DFT results

Compound; Symmetry; Functional; Result
Au2 Ca1 Sb2; P21/m, no. 11; r2SCAN+rVV10; "Drude plasma frequency 2.98 eV; v_F,rms 6.92 ×10⁵ m/s; bulk resistivity × electron mean free path 41.1 ×10⁻¹⁶ Ω m²; smallest principal plasma frequency 1.66 eV; maximum plasma frequency 3.97 eV; resistivity scaling figure of merit ρλ for the best axis 24.6 ×10⁻¹⁶ Ω m²"
Cu2 Ir1 Ni6; C2/m, no. 12; DFT (r2SCAN); "Drude plasma frequency 4.45 eV; v_F,rms 2.81 ×10⁵ m/s; bulk resistivity × electron mean free path 8.85 ×10⁻¹⁶ Ω m²; smallest principal plasma frequency 3.63 eV; maximum plasma frequency 5.51 eV; resistivity scaling figure of merit ρλ for the best axis 5.96 ×10⁻¹⁶ Ω m²"
Ag1 La2 Pd1; P21/m, no. 11; DFT (r2SCAN); "Drude plasma frequency 3.78 eV; v_F,rms 4.02 ×10⁵ m/s; bulk resistivity × electron mean free path 14.9 ×10⁻¹⁶ Ω m²; smallest principal plasma frequency 3.48 eV; maximum plasma frequency 4.12 eV; resistivity scaling figure of merit ρλ for the best axis 12.5 ×10⁻¹⁶ Ω m²"
Ga3 Pt12 Zn1; P4/mmm, no. 123; DFT (r2SCAN); "Drude plasma frequency 4.44 eV; v_F,rms 3.90 ×10⁵ m/s; bulk resistivity × electron mean free path 10.4 ×10⁻¹⁶ Ω m²; smallest principal plasma frequency 4.00 eV; maximum plasma frequency 4.64 eV; resistivity scaling figure of merit ρλ for the best axis 9.57 ×10⁻¹⁶ Ω m²"
Ga2 Sn3; R-3c, no. 167; DFT (r2SCAN); "Drude plasma frequency 6.36 eV; v_F,rms 8.92 ×10⁵ m/s; bulk resistivity × electron mean free path 11.7 ×10⁻¹⁶ Ω m²; smallest principal plasma frequency 6.18 eV; maximum plasma frequency 6.71 eV; resistivity scaling figure of merit ρλ for the best axis 11.0 ×10⁻¹⁶ Ω m²"
La4 P1 Te3; R-3m, no. 166; r2SCAN+rVV10; "Drude plasma frequency 3.29 eV; v_F,rms 5.41 ×10⁵ m/s; bulk resistivity × electron mean free path 26.5 ×10⁻¹⁶ Ω m²; smallest principal plasma frequency 2.62 eV; maximum plasma frequency 3.58 eV; resistivity scaling figure of merit ρλ for the best axis 22.9 ×10⁻¹⁶ Ω m²"
Cu4 Pt1 Zr1; F-43m, no. 216; DFT (r2SCAN); "Drude plasma frequency 2.70 eV; v_F,rms 4.12 ×10⁵ m/s; bulk resistivity × electron mean free path 30.2 ×10⁻¹⁶ Ω m²"
AsTe; P-3m1; r2SCAN+rVV10; "Drude plasma frequency 0.90 eV; v_F,rms 4.31 ×10⁵ m/s; bulk resistivity × electron mean free path 282 ×10⁻¹⁶ Ω m²; smallest principal plasma frequency 0.58 eV; maximum plasma frequency 1.02 eV; resistivity scaling figure of merit ρλ for the best axis 224 ×10⁻¹⁶ Ω m²"
Bi1 C1 Ti2; R-3m, no. 166; DFT (r2SCAN); "Drude plasma frequency 5.26 eV; v_F,rms 5.07 ×10⁵ m/s; bulk resistivity × electron mean free path 10.1 ×10⁻¹⁶ Ω m²; smallest principal plasma frequency 3.05 eV; maximum plasma frequency 6.07 eV; resistivity scaling figure of merit ρλ for the best axis 7.85 ×10⁻¹⁶ Ω m²"
Ca1 Ge1 Pd3; P4mm, no. 99; DFT (r2SCAN); "Drude plasma frequency 4.42 eV; v_F,rms 7.82 ×10⁵ m/s; bulk resistivity × electron mean free path 20.8 ×10⁻¹⁶ Ω m²; smallest principal plasma frequency 4.14 eV; maximum plasma frequency 4.93 eV; resistivity scaling figure of merit ρλ for the best axis 17.1 ×10⁻¹⁶ Ω m²"
As2 Cu1 Sn1; I-42d, no. 122; DFT (r2SCAN); "Drude plasma frequency 4.24 eV; v_F,rms 5.28 ×10⁵ m/s; bulk resistivity × electron mean free path 16.2 ×10⁻¹⁶ Ω m²; smallest principal plasma frequency 4.18 eV; maximum plasma frequency 4.34 eV; resistivity scaling figure of merit ρλ for the best axis 15.9 ×10⁻¹⁶ Ω m²"
Hf2Fe3Si; P63/mmc; DFT (r2SCAN); "Drude plasma frequency 3.16 eV; v_F,rms 3.90 ×10⁵ m/s; bulk resistivity × electron mean free path 20.5 ×10⁻¹⁶ Ω m²; smallest principal plasma frequency 2.38 eV; maximum plasma frequency 4.31 eV; resistivity scaling figure of merit ρλ for the best axis 11.6 ×10⁻¹⁶ Ω m²"
Co1 Ge1 Mn1; P-62m, no. 189; DFT (r2SCAN); "Drude plasma frequency 3.37 eV; v_F,rms 4.63 ×10⁵ m/s; bulk resistivity × electron mean free path 24.3 ×10⁻¹⁶ Ω m²; smallest principal plasma frequency 3.15 eV; maximum plasma frequency 3.78 eV; resistivity scaling figure of merit ρλ for the best axis 21.4 ×10⁻¹⁶ Ω m²"
Ca1 Mg5 Y4; P4/mmm, no. 123; DFT (r2SCAN); "Drude plasma frequency 3.09 eV; v_F,rms 3.52 ×10⁵ m/s; bulk resistivity × electron mean free path 19.9 ×10⁻¹⁶ Ω m²; smallest principal plasma frequency 2.96 eV; maximum plasma frequency 3.16 eV; resistivity scaling figure of merit ρλ for the best axis 18.8 ×10⁻¹⁶ Ω m²"
SnBi; Fmmm; r2SCAN+rVV10; "Drude plasma frequency 7.22 eV; v_F,rms 11.4 ×10⁵ m/s; bulk resistivity × electron mean free path 11.4 ×10⁻¹⁶ Ω m²; smallest principal plasma frequency 6.29 eV; maximum plasma frequency 7.93 eV; resistivity scaling figure of merit ρλ for the best axis 9.53 ×10⁻¹⁶ Ω m²"
Ba2 In2 Mg1; C2/m, no. 12; DFT (r2SCAN); "Drude plasma frequency 2.18 eV; v_F,rms 3.17 ×10⁵ m/s; bulk resistivity × electron mean free path 34.6 ×10⁻¹⁶ Ω m²; smallest principal plasma frequency 1.81 eV; maximum plasma frequency 2.58 eV; resistivity scaling figure of merit ρλ for the best axis 25.4 ×10⁻¹⁶ Ω m²"